DFT results

| Compound | Symmetry | Functional | Result | observed |
|---|---|---|---|---|
| forsterite (Mg2SiO4) | Pnma, orthorhombic | DFT (r2SCAN) | ∂Eg/∂p 51.8 meV/GPa; calculated volumetric deformation potential of the energy gap -6.72 eV; calculated direct-gap volume deformation potential aV -6.72 eV; inverse volume compressibility 130 GPa | bulk modulus 129.5 GPa (forsterite (olivine), single crystal, 298 K, adiabatic) |
| calcium palladium copper phosphide (Ca2PdCuP2) | P-6m2, hexagonal | DFT (r2SCAN) | E_form -1.06 eV per atom | - |
| intermetallic CrIr3 | Pmmn, orthorhombic | DFT (r2SCAN) | stiffness coefficient c44 184 GPa; stiffness coefficient c55 130 GPa; stiffness coefficient c66 138 GPa | - |
| Rb2AgYbCl6 | Fm-3m | r2SCAN+rVV10 | density-of-states mass of conduction electrons 5.4 m_0; effective conduction band density of states (300 K) 3.2e+20 cm^-3; ΔE to next CB (same spin) 4.11 eV; effective mass of a hole (m*h) 1.1 m_0; m*_DOS,h 5.6 m_0; effective density of states in the valence band at 300 K 3.3e+20 cm^-3 | - |
| intermetallic Sc3Zr5 | Cmmm, orthorhombic | DFT (r2SCAN) | g(EF) 1.47 per eV per atom | - |
| SrPdSbO6 | P312 | DFT (r2SCAN) | imaginary part of the interband dielectric function at 3 eV 2.8; imaginary part of the interband dielectric function at 5 eV 7.9 | - |
| intermetallic Mg5Ag4Al4 | I4/m, tetragonal | DFT (r2SCAN) | lightness (L*) 90; CIELAB a* (+ red, − green) -2; b* coordinate in CIELAB colour space -1; CIELAB chroma C* 2 | - |
| intermetallic Rh2Zn5 | Pbam, orthorhombic | DFT (r2SCAN) | reflectance at 450 nm 37 %; reflectance at 550 nm 49 %; reflectance at 633 nm 54 %; reflectance at 650 nm 54 % | - |
| La6YAg2 | C2/m | DFT (r2SCAN) | bulk elastic modulus 34 GPa | - |
| intermetallic BaSr3Ca8 | Cm, monoclinic | DFT (r2SCAN) | electron count per formula unit in the interstitial region 0.36 | - |
| calcium silver chloride (CaAgCl4) | I41md, tetragonal | r2SCAN+rVV10 | average electron effective mass 5.30 m_0 | - |
| potassium tin iridium chloride (K3SnIrCl8) | Pmn21, orthorhombic | r2SCAN+rVV10 | average volume per atom 26.4 Å³ per atom | - |
| Zr4N3S | P63/mmc, hexagonal | DFT (r2SCAN) | E_form -1.87 eV per atom | - |
| SrCaAs2O7 | P-1, triclinic | DFT (r2SCAN) | stiffness coefficient c11 127 GPa; stiffness coefficient c12 30.0 GPa; stiffness coefficient c13 47.3 GPa; stiffness coefficient c22 133 GPa; stiffness coefficient c23 35.1 GPa; stiffness coefficient c33 116 GPa | - |
| GaAl2B28 | P1 | DFT (r2SCAN) | Bader partial charge averaged over Ga sites 0.98 e; Bader partial charge averaged over Al sites 2.41 e; Bader partial charge averaged over B sites -0.21 e | - |
| Rb2Al(IO3)6 | R-3 | DFT (r2SCAN) | average volume per atom 15.6 Å³ per atom | - |